Simulation summary

DFT-r2SCAN run on hexagonal Rh5Ba (P6/mmm, No. 191) finished: cell volume per atom = 18 Å3/atom
r²SCAN+U run on tetragonal Mn5Cs9F24 (P4/mmm, No. 123) finished: cell volume per atom = 19 Å3/atom
vdW-DF3-opt2 run on InSe (P21/c) finished: cell volume per atom = 26 Å3/atom
r²SCAN+U run on Sr2MnVO6 (Fm-3m) finished: cell volume per atom = 12 Å3/atom